Task: estimate the SevenNet-0 (machine-learned potential) result for TeSe (F-43m).
Answer: formation energy 0.19 eV/atom

Q: What does PET-OMat-S (machine-learned potential) give for MgHgS2 (P-4m2)?
A: The formation energy is -0.77 eV/atom.

Q: What does PBE give for Ag5NBr2 (R-3m) (remark: doubtful: it includes the strain energy of another functional's geometry)?
A: The formation energy is 0.33 eV/atom.

Q: What does LDA give for Au₂PbPSb (Amm2) (remark: doubtful: it includes the strain energy of another functional's geometry)?
A: The formation energy is 0.11 eV/atom.

Task: estimate the SCAN result for Ti₄CoNi₃Si₄ (Pm) (remark: doubtful: it includes the strain energy of another functional's geometry).
Answer: formation energy -0.85 eV/atom

Q: What does vdW-DF give for MgCdTe₂ (Pmn2₁) (remark: doubtful: it includes the strain energy of another functional's geometry)?
A: The formation energy is -0.71 eV/atom.

Q: What does SevenNet-l3i5 (machine-learned potential) give for Hf₂TiCN₂ (P3m1)?
A: The formation energy is -1.53 eV/atom.

Q: What does PBE+U give for ZnCr₂Mn₂O₈ (Cmce)?
A: The formation energy is -1.86 eV/atom.

Task: estimate the r2SCAN result for PdGe (Pmma) (remark: doubtful: it includes the strain energy of another functional's geometry).
Answer: formation energy -0.11 eV/atom

Task: estimate the r2SCAN result for SnReS₄ (P2/m) (remark: doubtful: it includes the strain energy of another functional's geometry).
Answer: formation energy -0.35 eV/atom

Q: What does PBE give for Sr₃HfSn₂O₉ (P4/mmm) (remark: doubtful: it includes the strain energy of another functional's geometry)?
A: The formation energy is -2.54 eV/atom.

Task: estimate the PBEsol result for Zr₂NbHfSi₄ (Pm) (remark: doubtful: it includes the strain energy of another functional's geometry).
Answer: formation energy -0.89 eV/atom

Q: What does MACE-MPA-0 (machine-learned potential) give for MnCuAl₂ (P4/mmm)?
A: The formation energy is -0.25 eV/atom.

Task: estimate the LDA result for Cr₂Nb₂C₃Si (P3m1).
Answer: formation energy -0.26 eV/atom

Q: What does SevenNet-l3i5 (machine-learned potential) give for Sn₂CdS₃ (P-3m1)?
A: The formation energy is -0.43 eV/atom.

Task: estimate the PBEsol result for Ba₂LaAu₃O₆ (P4/mmm).
Answer: formation energy -1.62 eV/atom

Q: What does r²SCAN+rVV10 give for B₃N₂P (P-6m2)?
A: The formation energy is -0.16 eV/atom.

Q: What does MACE-MPA-0 (machine-learned potential) give for Fe₂Au₃Ni₃ (P-4m2)?
A: The formation energy is 0.11 eV/atom.

Task: estimate the WC result for BiRuO₃ (R3c) (remark: doubtful: it includes the strain energy of another functional's geometry).
Answer: formation energy -1.06 eV/atom

Q: What does LDA give for AlB₃As₄ (C2/m) (remark: doubtful: it includes the strain energy of another functional's geometry)?
A: The formation energy is 0.22 eV/atom.

When GaAs (cubic, F-43m) is measured, the formation enthalpy is -72 kJ/mol.
Task: estimate the PBE result for gallium monoarsenide (P4/mmm).
Answer: formation energy 0.18 eV/atom

Q: What does PBE give for Nb₂Ti₂CN (Pm)?
A: The formation energy is -0.89 eV/atom.

Task: estimate the PBE result for B₂NP (P-4m2).
Answer: formation energy -0.29 eV/atom

Task: estimate the SevenNet-0 (machine-learned potential) result for TaNb₃C₂N₂ (C2/m).
Answer: formation energy -0.79 eV/atom